BH$_3$(ads) → BH$_2$(ads) + H(ads) on Mo(321) at a F precoverage of 10.8 nm⁻² (slab cell with a surface area of 1.11 nm²) was studied in harmonic transition-state theory on optB88-vdW//rev-vdW-DF2 (remark: the same calculation in rev-vdW-DF2 missed its lab check on clean surfaces' barriers; any barrier to entering the layer is left out), where its log₁₀ of the reaction probability per gas-surface collision at 300 °C, without blocking by the layer equals 0.0.

Ru(dmpd)2(ads) → Ru(CH$_3$C(CH$_2$)CHC(CH$_2$)CH$_2$)(dmpd)(ads) + H(ads) on Ru(10$\bar{1}$5) bearing 5.9 CO per square nanometre (1.69 nm² cell, dmpd: 2,4-dimethylpentadienyl) was studied in harmonic transition-state theory on rev-vdW-DF2 (remark: this method missed its lab check on clean surfaces' barriers; any barrier to entering the layer is left out; may be too fast, as any rise to the separated fragments isn't counted), where its log₁₀ of the reaction probability per gas-surface collision at 300 °C, without blocking by the layer equals 0.0.

the reaction Ir(cod)(Cp)* → Ir(Cp)* + cod* on Ir(211) precovered with 5.5 H per nm² (1.82 nm² cell, cod: 1,5-cyclooctadiene) was studied in harmonic transition-state theory on r²SCAN+rVV10//rev-vdW-DF2 (remark: the same calculation in rev-vdW-DF2 missed its lab check on clean surfaces' barriers; the barrier may be far too high, as the path may not begin at the reactant's lowest pose; DFT didn't follow the whole path; may be too fast, as any rise to the separated fragments isn't counted), where its log₁₀ of the reaction probability per gas-surface collision at 300 °C, without blocking by the layer equals 0.0.